Calculated properties

AM05 run on ordered SrZr0.5Ti0.5O3 [I4/m, tetragonal], N replacing O (N_O) (4-fold site), 16.7% N doping finished: net spin moment of the cell = 1 μB, largest spin moment on one atom = 0.541 μB
rev-vdW-DF2 run on TlI (thallium iodide) [Cmcm, orthorhombic], sheet, 2L finished: electron affinity = 3.0 eV [measured: TlI (Cmcm): electron affinity 3 eV (p-type)]
optB88-vdW run on WMo2S2Se4 [Cm, monoclinic], sheet, 1-layer-thick film finished: ionization potential = 5.6 eV
MS2 run on Ga2Se3 (gallium(III) selenide) [R-3c, rhombohedral], (10-11) facet, 8.0 Å thick (remark: doubtful: it includes the strain energy of another functional's geometry) finished: surface energy = -0.1 J/m²
DFT (PBE) run on Zr2AlN [P63/mmc] finished: density of states within about 0.4 eV of the Fermi level = 0.384 states/eV per atom
rev-vdW-DF2 run on WTaTe4 [P-6m2, hexagonal], Bi replacing Ta (Bi_Ta), sublattice concentration 1/4 finished: lattice constant a = 3.651 Å, lattice constant c = 14.16 Å, mean distance from the doped site to its 6 nearest neighbours = 3.028 Å, change in volume per atom = 3.961 %
DFT (PBE) run on SnCSi6 [P-42m, tetragonal] finished: lattice constant a = 5.378 Å, lattice constant c = 5.254 Å
DFT-LDA run on ordered In0.5Ga0.5N(010) slab [Pmc21, orthorhombic], 5.9 Å thick finished: electron affinity = 4.7 eV
DFT-LDA run on TiRu2Cu(110) slab [P4/mmm, tetragonal], 8.7 Å thick (remark: doubtful: it includes the strain energy of another functional's geometry) finished: surface energy = 2.3 J/m²
DFT (PBEsol) run on Sb2SeTe2, neutral Sb vacancy defect (v_Sb) (next to 3 Se and 3 Te) in a sheet, 35-atom supercell, referenced to the pure elements (remark: doubtful) finished: defect formation energy = 1.6 eV
vdW-DF run on CaO (calcium oxide), (001) facet, 14.2 Å thick finished: ionization potential = 3.8 eV
r2SCAN+D3(BJ) run on La2GeBr2 [R-3m], sheet, 1 layer finished: electron affinity = 4.2 eV